According to r2SCAN, Co2RuIr in I-4m2 has a maximum local magnetic moment of 1.86 μ_B, a magnetisation μ0M of 0.96 T, a spin polarization ratio at the Fermi energy (absolute value) of 18 % and an energetic preference for ferromagnetism over the lowest-lying alternative ordering of 25 meV per magnetic atom. At the r²SCAN+rVV10 level, low clinoferrosilite (FeSiO3) shows a maximum local magnetic moment of 3.46 μ_B, a magnetisation μ0M of 0.00 T and an energetic preference for ferromagnetism over the lowest-lying alternative ordering of -2.7 meV per magnetic atom.